{"formula": "the reaction Al(C2H5)* + H* → Al* + C2H6* on Al-terminated θ-CuAl2(001)", "xc": "harmonic transition-state theory on rev-vdW-DF2", "remark": "this method missed its lab check on barriers", "300 °C reverse rate constant per site at unit coverages, log10(k/s⁻¹)": -3.4}
{"formula": "C2H6 on Al-terminated γ-TiAl(110)", "xc": "RPBE//rev-vdW-DF2", "remark": "the same calculation in rev-vdW-DF2 missed its lab check", "Ead (negative = bound) [eV]": 0.07, "reaction energy of formation from gaseous CH4 and gaseous H2 [eV]": 0.89}
{"formula": "gaseous AsOI⁻", "case": "doublet, anion of: iodooxoarsenic", "xc": "ωB97X-D3(BJ)", "zero-point energy [eV]": 0.080}
{"formula": "hydroxylated monoclinic HfO2(-111) surface (2.3 terminal OH/nm², 2.3 bridging OH/nm²)", "case": "C atom (bonded to 3 H and Ga; C-Ga 1.97 Å) of intact adsorbed GaMe3, coverage 0.76 per nm²", "xc": "r²SCAN+rVV10", "C–H bond length [Å]": 1.09, "z − z(top heavy atom of the adsorbate-free surface) [Å]": 3.1}
{"formula": "gas-phase dissociation BH3(SMe2)⁺ → BH2(SMe2) + H⁺", "xc": "ωB97M-V//ωB97X-D3(BJ)", "remark": "not checked against measurements", "D(0 K) [eV]": 8.40}
{"formula": "orthorhombic platinum monosilicide", "sg": "Pnma, No. 62", "case": "freestanding 0.56-nm-thick (100)-oriented thin film, 8 atomic layers, both faces Si-terminated and cut 0.96 Å above the next Pt layer, 300 K, current along [010]", "xc": "PBEsol on rescaled r²SCAN geometries", "remark": "not checked against measurements", "ballistic Landauer conductance per width [G₀/nm]": 5.70, "specific ballistic conductance Gb/A [×10¹⁵ S/m²]": 0.790, "area-normalized ballistic conductance relative to bulk": 1.82, "CRTA conductivity divided by the bulk value at identical τ": 1.44}
{"formula": "gas-phase dissociative electron attachment e⁻ + Sn(OtBu)2 → Sn(OtBu) + OtBu⁻", "xc": "ωB97M-V//ωB97X-D3(BJ)", "remark": "not checked against measurements", "minimum energy thermochemically required for the reaction at 0 K [eV]": 1.79}
{"formula": "amorphous InGaZnO4 generated with a cooling rate of 3 K/ps", "case": "Ga atom (neighbours O at 1.81, 1.83 and 1.89 Å; H at 1.65 Å; nearest metal Zn at 3.04 Å; 1.65 Å from the defect) at an O vacancy holding one H (charge +1; as H on metal; the missing O was bonded to 2 In and 1 Ga; nearest metals Ga at 1.9 Å, In at 2.0 Å, In at 2.4 Å, Ga at 3.3 Å and Zn at 3.4 Å)", "xc": "HSE06 ΔSCF on r²SCAN geometries", "remark": "not checked against measurements; a learned potential made the glass; without the cell's charged background, about 0.2 eV higher per unit of positive charge", "core-electron binding energy shift ΔCEBE of Ga 2p from the Ga mean in the defect-free film [eV]": 0.29}
{"formula": "amorphous SiO2 with 4.1×10¹⁴ OH/cm²", "case": "reaction O-[C4H12NSi]* + MoCl5 → O-MoCl4* + [C4H12NSi]Cl at a full inhibitor layer of bis(dimethylamino)dimethylsilane (bound by SiMe2(NMe2)2 + H* → SiC4H12N* + C2H7N; 2.1 per nm²), 1.45 nm² cell", "xc": "r²SCAN+rVV10", "remark": "not checked against measurements; one patch of a glass that a learned potential made; the slab has a lower form", "TS energy relative to separated reactants [eV]": 1.50, "activation barrier relative to the adsorbed state [eV]": 2.50, "ΔE_rxn (separated reactants → adsorbed products) [eV]": 0.02, "reaction energy from the separated reactants to the separated products [eV]": 0.43}
{"formula": "monoclinic P21/c ZrO2 co-doped with Mg (3.12%) and Nb (6.25%) on the cation sublattice", "case": "stress-free, one quasi-random Zr29Nb2MgO64 cell", "xc": "r²SCAN+rVV10", "remark": "not checked against measurements", "mean electronic dielectric constant": 4.95}
{"formula": "β-ZrF4(100) surface", "case": "ligand transfer F* + AlCl(CH3)2 → CH3* + AlFCl(CH3), which hands CH3 to a top Zr atom (originally bonded to 6 F; already with 2 CH3 in place of as many F), 1.54 nm² cell", "xc": "RPBE//r²SCAN+rVV10", "remark": "r2SCAN+rVV10 missed its lab check on barriers; a higher saddle may lie on the way; a lower path may exist; the barrier may be largely the molecule's release from another site; the ligand ends on another atom; the saddle may be that of another motion; this method's largest rise lies between other states", "maximum energy climb along the path through desorption, from any state to a later one [eV]": 1.73}
{"formula": "SiH3(NiPr2) adsorbate on a bare α-Al2O3(0001) slab", "case": "coverage 0.73 per nm², intact", "xc": "r²SCAN+rVV10", "remark": "at best metastable, as a reacted form is lower in r2SCAN+rVV10", "deformation energy of the surface [eV]": 0.47, "adsorbate strain energy (distortion/interaction analysis) [eV]": 0.51, "E_int between the deformed adsorbate and surface [eV]": -2.90, "E_ads,nl (nonlocal dispersion part of the adsorption energy) [eV]": -0.60}
{"formula": "homonuclear pair of neutral lithium atoms in isolation", "case": "lowest electronic state found, relative to the separate atoms", "xc": "scalar-relativistic Hartree-Fock", "remark": "not checked against measurements", "interaction energy at a separation of 0.6 Å [eV]": 29.75, "interaction energy at a separation of 0.7 Å [eV]": 18.83, "interaction energy at a separation of 0.8 Å [eV]": 12.58, "interaction energy at a separation of 0.9 Å [eV]": 8.900, "interaction energy at a separation of 1 Å [eV]": 6.649, "interaction energy at a separation of 1.1 Å [eV]": 5.194}
{"formula": "W(110) surface carrying 10.6 adsorbed chlorine atoms per nm², with no termination before adsorption", "case": "0.85 nm² cell", "xc": "r²SCAN+rVV10", "average Bader charge on added Cl atoms coordinated to 3 W [e]": -0.55, "mean length of the Cl-W bonds formed by added Cl with W coordination number 3 [Å]": 2.501}
{"formula": "beta-trisilicon tetranitride", "sg": "P63/m, No. 176", "case": "P_Si–V_N, in its lowest form at each charge", "xc": "DD-r²SCAN", "remark": "not checked against measurements", "min eig(Pij), elastic dipole tensor, q = +2, EF − E_VBM = 0 (positive for expansion) [eV]": -14.4, "middle eigenvalue of the elastic dipole tensor, charge state +2, EF at the valence band maximum (positive for lattice expansion) [eV]": -5.1, "P1 in the +2 charge state for EF = Ev (elastic dipole principal values ordered P1 ≥ P2 ≥ P3, positive for dilatation of the crystal) [eV]": 8.8}
{"formula": "substitutional nitrogen impurity (N_O) in amorphous In-Ga-Zn-O of composition In:Ga:Zn = 4:1:1", "case": "at an O site originally bonded to In at 2.05 Å, In at 2.18 Å, In at 2.26 Å, In at 2.46 Å", "xc": "r2SCAN", "remark": "a learned potential made the glass; not checked against measurements, and a related check on crystals missed; a single hole may be bound too weakly; one site in one model", "transition level ε(+1/0) measured down from the CBM [eV]": 0.38, "transition level ε(0/−1) measured down from the CBM [eV]": -0.09, "transition level ε(+1/0) measured from the VBM [eV]": 0.77, "transition level ε(0/−1) measured from the VBM [eV]": 1.24}